Calculations on MgSc2HfO6 [R-3] with HSE yield a theoretical smallest direct gap of 6.571 eV and a hole mass (harmonic mean over directions) of 2.695 m_e.
Calculations on silicon diselenide (SiSe2) [P6322] with GGA-PBEsol yield a theoretical smallest direct gap of 0.438 eV.